Calculated properties

Calculations on the Ne–Ni pair (neutral atoms, isolated) (lowest electronic state found, head-on collision, by centre-of-mass energy) with scalar-relativistic MP2 (remark: not checked against measurements) yield a distance of closest approach (at 3 eV) of 1.540 Å, a distance of closest approach (at 10 eV) of 1.294 Å, a distance of closest approach (at 30 eV) of 1.062 Å, a distance of closest approach (at 100 eV) of 0.819 Å, a distance of closest approach (at 300 eV) of 0.599 Å and a distance of closest approach (at 1000 eV) of 0.4084 Å.

Calculations on Ge (Fd-3m) with Bi on 1.56% of the Ge sites (6.8×10²⁰ cm⁻³) (periodic array of neutral dopants, at the undoped r2SCAN lattice, no spin-orbit coupling, conduction band edge taken at L) with DFT-r2SCAN (remark: not checked against measurements) yield a Fermi level above the conduction band edge (undoped host with as many electrons in rigid bands) of 0.409 eV and a density of states at the Fermi level (undoped host with as many electrons in rigid bands) of 4.4e+21 per eV per cm³.